Task: estimate the r2SCAN meta-GGA result for interstitial Cu at the perfect basal screw dislocation in gallium nitride GaN [P6₃mc, hexagonal] (Burgers vector 1/3⟨11-20⟩, line along ⟨11-20⟩, core structure: shuffle set, in the middle of a six-membered ring, one defect per 12.7 Å of line) (remark: this method missed its lab check in Si; the core shifts or is rebuilt, so it depends on the defects' spacing).
Answer: binding energy to the dislocation (positive = attractive) at a Fermi level 0.16 eV above the VBM 2.12 eV and binding energy to the dislocation (positive = attractive) at a Fermi level 2.15 eV above the VBM 2.11 eV

Task: estimate the r2SCAN meta-GGA result for interstitial Al at the C core of the basal 30° Shockley partial in SiC [P6₃mc, hexagonal] (4H polytype, Burgers vector 1/3⟨1-100⟩, line along ⟨11-20⟩, glide plane (0001), core structure: glide set, with its core atoms paired along the line, one defect per 12.3 Å of line) (remark: this method missed its lab check in Si).
Answer: E_b to the dislocation (E_b > 0 attractive), E_F at midgap, q_core = +1, q_bulk = +3 4.74 eV and binding energy to the dislocation in charge state +1 (positive = attractive) 5.65 eV

Task: estimate the dielectric-dependent r2SCAN hybrid on r2SCAN geometries result for Cd on Zn's site at the Te core of the 30° Shockley partial in zinc telluride ZnTe [F4̄3m, cubic] (b = 1/6⟨112⟩, ξ ∥ ⟨110⟩, slip plane (111), lowest-energy core configuration found, one defect every 17.3 Å along the line) (remark: the same calculation in r2SCAN missed its lab check in Si).
Answer: binding energy to the dislocation in charge state 0 (positive = attractive) 0.19 eV

Task: estimate the HSE06 on r2SCAN geometries result for Ag on Si's site at the 90° Shockley partial in Si [Fd3̄m, cubic] (Burgers vector 1/6⟨112⟩, line along ⟨110⟩, glide plane (111), core structure: glide set, with the double-period reconstruction, one defect per 15.4 Å of line) (remark: the same calculation in r2SCAN missed its lab check).
Answer: binding energy to the dislocation (positive = attractive) at a Fermi level 0.09 eV above the VBM 1.31 eV and binding energy to the dislocation (positive = attractive) at a Fermi level 0.97 eV above the VBM 1.58 eV

Q: What does dielectric-dependent r2SCAN hybrid on r2SCAN geometries give for In on P's site at the In core of the 90° Shockley partial in indium phosphide InP [F4̄3m, cubic] (Burgers vector 1/6⟨112⟩, line along ⟨110⟩, glide plane (111), core structure: glide set, with the double-period reconstruction, one defect per 16.7 Å of line) (remark: the same calculation in r2SCAN missed its lab check in Si)?
A: The binding energy to the dislocation in charge state 0 (positive = attractive) is 1.90 eV.

Task: estimate the HSE06 on r2SCAN geometries result for Ti on Ga's site at the As core of the 90° Shockley partial in gallium arsenide GaAs [F4̄3m, cubic] (Burgers vector 1/6⟨112⟩, line along ⟨110⟩, glide plane (111), core structure: glide set, with the double-period reconstruction, one defect per 16.0 Å of line) (remark: the same calculation in r2SCAN missed its lab check in Si; includes the potential of a charged line, which depends on the cell).
Answer: E_b to the dislocation (E_b > 0 attractive), E_F at midgap, q_core = -1, q_bulk = 0 0.75 eV and binding energy to the dislocation in charge state -1 (positive = attractive) 1.24 eV

Task: estimate the GGA-PBEsol result for Y on Pt's site at the 1/2⟨110⟩ 60° dislocation in Pt [Fm3̄m, cubic] (b = 1/2⟨110⟩, line direction ⟨110⟩, slip plane (111), defect spacing of 8.3 Å along the line) (remark: the same calculation in r2SCAN missed its lab check in other metals).
Answer: defect–dislocation binding energy, positive for attraction 0.80 eV

Task: estimate the r2SCAN meta-GGA result for Mg on Ga's site at the Ga core of the Lomer edge dislocation in gallium phosphide GaP [F4̄3m, cubic] (Burgers vector 1/2⟨110⟩, line along ⟨110⟩, glide plane (001), core structure: 5/7 ring, one defect per 15.4 Å of line) (remark: this method missed its lab check in Si; includes the potential of a charged line, which depends on the cell; the crystal between the cell's cores is strongly sheared).
Answer: binding energy to the dislocation (positive = attractive) at a Fermi level 0.34 eV above the VBM 0.64 eV and binding energy to the dislocation (positive = attractive) at a Fermi level 1.14 eV above the VBM 0.49 eV

Q: What does r2SCAN on PBEsol geometries give for Bi on Ta's site at the 1/2⟨111⟩ 71° mixed dislocation in Ta [Im3̄m, cubic] (b = 1/2⟨111⟩, line direction ⟨111⟩, slip plane (110), defect spacing of 8.5 Å along the line) (remark: this method missed its lab check)?
A: The defect–dislocation binding energy, positive for attraction is 0.31 eV.

Q: What does r2SCAN meta-GGA give for P on S's site at the perfect screw dislocation in zinc sulfide ZnS [F4̄3m, cubic] (Burgers vector 1/2⟨110⟩, line along ⟨110⟩, core structure: shuffle set, in the middle of a six-membered ring, one defect per 15.2 Å of line) (remark: this method missed its lab check in Si)?
A: The binding energy to the dislocation (positive = attractive) at a Fermi level 0.12 eV above the VBM is 1.22 eV and the binding energy to the dislocation (positive = attractive) at a Fermi level 2.52 eV above the VBM is 0.15 eV.

Task: estimate the HSE06 on r2SCAN geometries result for interstitial Cu at the Te core of the 30° Shockley partial in cadmium telluride CdTe [F4̄3m, cubic] (b = 1/6⟨112⟩, ξ ∥ ⟨110⟩, slip plane (111), lowest-energy core configuration found, one defect every 18.5 Å along the line) (remark: the same calculation in r2SCAN missed its lab check in Si; includes the potential of a charged line, which depends on the cell).
Answer: binding energy to the dislocation in charge state +1 (positive = attractive) 1.23 eV

Task: estimate the GGA-PBEsol result for Rh on Pd's site at the 1/2⟨110⟩ edge dislocation in Pd [Fm3̄m, cubic] (b = 1/2⟨110⟩, line direction ⟨112⟩, slip plane (111), defect spacing of 9.5 Å along the line) (remark: the same calculation in r2SCAN missed its lab check in other metals).
Answer: defect–dislocation binding energy, positive for attraction 0.03 eV

Q: What does dielectric-dependent r2SCAN hybrid on r2SCAN geometries give for the Zn vacancy at the Zn core of the 30° Shockley partial in zinc selenide ZnSe [F4̄3m, cubic] (Burgers vector 1/6⟨112⟩, line along ⟨110⟩, glide plane (111), core structure: glide set, unreconstructed, one defect per 16.0 Å of line) (remark: the same calculation in r2SCAN missed its lab check in Si; includes the potential of a charged line, which depends on the cell)?
A: The binding energy to the dislocation in charge state -2 (positive = attractive) is 1.83 eV.

Task: estimate the r2SCAN meta-GGA result for Sn on Zn's site at the threading screw (c-type) dislocation in zinc oxide ZnO [P6₃mc, hexagonal] (pure screw, b = [0001] along its own line, minimum-energy core found, single defect in a cell 10.4 Å long along the line) (remark: this method missed its lab check in Si; the core shifts or is rebuilt, so it depends on the defects' spacing).
Answer: binding energy to the dislocation (positive = attractive) at a Fermi level 0.1 eV above the VBM 1.19 eV and binding energy to the dislocation (positive = attractive) at a Fermi level 1.17 eV above the VBM 1.19 eV

Task: estimate the GGA-PBEsol result for Ga on Mo's site at the 1/2⟨111⟩ 71° mixed dislocation in Mo [Im3̄m, cubic] (b = 1/2⟨111⟩, line direction ⟨111⟩, slip plane (110), defect spacing of 8.1 Å along the line) (remark: the same calculation in r2SCAN missed its lab check in other metals).
Answer: defect–dislocation binding energy, positive for attraction 0.65 eV

Task: estimate the RPBE on PBEsol geometries result for Sn on Nb's site at the 1/2⟨111⟩ edge dislocation in Nb [Im3̄m, cubic] (b = 1/2⟨111⟩, line direction ⟨112⟩, slip plane (110), defect spacing of 8.0 Å along the line) (remark: the same calculation in r2SCAN missed its lab check in other metals).
Answer: defect–dislocation binding energy, positive for attraction 0.09 eV

Task: estimate the RPBE on PBEsol geometries result for Sc on Zr's site at the prismatic ⟨a⟩ edge dislocation in Zr [P6₃/mmc, hexagonal] (1/3⟨11-20⟩(11̄00) slip system, line direction ξ = [0001], 1 defect per 10.2 Å of line length) (remark: the same calculation in r2SCAN missed its lab check in other metals; only the best place tried, as it's hardly bound or is repelled).
Answer: defect–dislocation binding energy, positive for attraction 0.01 eV

Task: estimate the GGA-PBEsol result for Zn on Ag's site at the 1/2⟨110⟩ edge dislocation in Ag [Fm3̄m, cubic] (b = 1/2⟨110⟩, line direction ⟨112⟩, slip plane (111), defect spacing of 9.9 Å along the line) (remark: the same calculation in r2SCAN missed its lab check).
Answer: defect–dislocation binding energy, positive for attraction 0.13 eV

Q: What does dielectric-dependent r2SCAN hybrid on r2SCAN geometries give for Si on C's site at the 30° Shockley partial in C [Fd3̄m, cubic] (Burgers vector 1/6⟨112⟩, line along ⟨110⟩, glide plane (111), core structure: glide set, with its core atoms paired along the line, one defect per 10.1 Å of line) (remark: the same calculation in r2SCAN missed its lab check in Si)?
A: The binding energy to the dislocation in charge state 0 (positive = attractive) is 1.79 eV.

Q: What does r2SCAN meta-GGA give for interstitial Zn at the P core of the 30° Shockley partial in aluminum phosphide AlP [F4̄3m, cubic] (Burgers vector 1/6⟨112⟩, line along ⟨110⟩, glide plane (111), core structure: glide set, with its core atoms paired along the line, one defect per 15.5 Å of line) (remark: this method missed its lab check in Si)?
A: The binding energy to the dislocation (positive = attractive) at a Fermi level 1.04 eV above the VBM is 2.31 eV and the binding energy to the dislocation (positive = attractive) at a Fermi level 1.38 eV above the VBM is 2.99 eV.

Q: What does r2SCAN on PBEsol geometries give for Sc on Au's site at the 1/2⟨110⟩ edge dislocation in Au [Fm3̄m, cubic] (b = 1/2⟨110⟩, line direction ⟨112⟩, slip plane (111), defect spacing of 10.0 Å along the line) (remark: this method missed its lab check in other metals)?
A: The defect–dislocation binding energy, positive for attraction is 0.09 eV.

Q: What does r2SCAN meta-GGA give for interstitial Zn at the Sb core of the 30° Shockley partial in GaSb [F-43m] (Burgers vector 1/6⟨112⟩, line along ⟨110⟩, glide plane (111), core structure: glide set, with its core atoms paired along the line, one defect per 17.3 Å of line) (remark: this method missed its lab check in Si)?
A: The binding energy to the dislocation (positive = attractive) at a Fermi level 0.09 eV above the VBM is 1.11 eV and the binding energy to the dislocation (positive = attractive) at a Fermi level 0.36 eV above the VBM is 1.11 eV.

Q: What does dielectric-dependent r2SCAN hybrid on r2SCAN geometries give for interstitial Cl at the perfect screw dislocation in Ge [Fd3̄m, cubic] (Burgers vector 1/2⟨110⟩, line along ⟨110⟩, core structure: glide set, reconstructed with a double period, one defect per 16.1 Å of line) (remark: the same calculation in r2SCAN missed its lab check in Si; the clean core has a lower form, which was corrected for; an electronic state is unsure)?
A: The binding energy to the dislocation in charge state +1 (positive = attractive) is 2.54 eV.

Task: estimate the HSE06 on r2SCAN geometries result for O on As's site at the Al core of the 30° Shockley partial in aluminum arsenide AlAs [F4̄3m, cubic] (Burgers vector 1/6⟨112⟩, line along ⟨110⟩, glide plane (111), core structure: glide set, with its core atoms paired along the line, one defect per 16.1 Å of line) (remark: the same calculation in r2SCAN missed its lab check in Si; includes the potential of a charged line, which depends on the cell).
Answer: binding energy to the dislocation (positive = attractive) at a Fermi level 0.86 eV above the VBM 1.11 eV and binding energy to the dislocation (positive = attractive) at a Fermi level 1.83 eV above the VBM 1.03 eV